| Formula | Case | Theory | Remark | Minimum bond distance r_min(Hf–O) [angstrom] | Largest bond length d(Hf–O) [angstrom] | Bond distance R(Hf–N) [angstrom] | Hf–N bond length to the adsorbate [angstrom] |
|---|---|---|---|---|---|---|---|
| aminated monoclinic HfO2(001), with 3.8 bridging NH2 and 3.8 bridging OH per nm² | surface Hf atom (bonded to 5 O and N, and to N of the adsorbate; 1.2 Å below the adsorbate-free surface's top heavy atom) beside reacted Sn(NMe2)4 (turned into C8H25N4Sn (with H from the slab, on Hf and N)), coverage 0.95 per nm² | r2SCAN+rVV10 | the surface is metastable, as it has a lower form; other products may be lower | 2.01 | 2.23 | 2.27 | 2.80 |